First-principles data

PET-OMat-S+D3(BJ) (machine-learned potential) gives VMg<sub>2</sub>I<sub>6</sub> (space group P-31m, trigonal) an elastic constant C44 of 4.88 GPa and a Poisson's ratio (Hill average) of 0.257. MACE-MPA-0 (machine-learned potential) predicts that CdNi<sub>6</sub>Ta (space group P4/mmm, tetragonal) has an elastic constant C44 of 102.2 GPa, a Poisson's ratio (Hill average) of 0.292, a longitudinal speed of sound in a polycrystal of 5.257 km/s, a transverse speed of sound in a polycrystal of 2.848 km/s and an elastic Debye temperature of 405.7 K. MACE-MPA-0 (machine-learned potential) predicts that Zr3IrAu2Zn3 (space group P-62m) has an elastic constant C44 of 48.40 GPa, a Poisson's ratio (Hill average) of 0.350, a longitudinal speed of sound in a polycrystal of 3.938 km/s, a transverse speed of sound in a polycrystal of 1.893 km/s and an elastic Debye temperature of 242.4 K. PET-OMAD-S (machine-learned potential) gives BeZn5S3Te3 (space group P3m1) an elastic constant C44 of 18.32 GPa, a Poisson's ratio (Hill average) of 0.307, a longitudinal speed of sound in a polycrystal of 4.361 km/s, a transverse speed of sound in a polycrystal of 2.299 km/s and an elastic Debye temperature of 271.0 K.